[rev-vdW-DF2//r2SCAN+rVV10] Si(111), with one Cl on each top Si atom, after adsorbing 6.9 Cl per nm², reaction HCl(g) → Cl(surface) + 1/2 H2(g), 1.15 nm² cell (remark: r2SCAN+rVV10 missed its lab check on metals; a rebuilt layer, which a real surface needn't reach): mean reaction energy (from zero up to this coverage) = -0.29 eV
[RPBE//r2SCAN+rVV10] amorphous HfO2 with 6.7 OH per nm², after replacing 0.8 OH per nm² by F, reaction OH(surface) + 1/2 F2(g) → F(surface) + 1/2 O2(g) + 1/2 H2(g), 1.20 nm² cell (remark: not checked against measurements; one patch of a glass that a learned potential made): mean reaction energy (from zero up to this coverage) = -1.13 eV
[RPBE//r2SCAN+rVV10] I/Al(110) with 1.1 I atoms nm⁻² adsorbed on the originally clean surface, reaction HI(g) → I(surface) + 1/2 H2(g), in-plane supercell area: 0.90 nm2 (remark: r2SCAN+rVV10 missed its lab check): mean reaction energy (from zero up to this coverage) = -1.26 eV